Calculated properties

MS2 gives LiPdAl2 in Fm-3m, No. 225 an electronic DOS in a window of about ±0.4 eV centered on the Fermi energy of 0.223 states/eV per atom.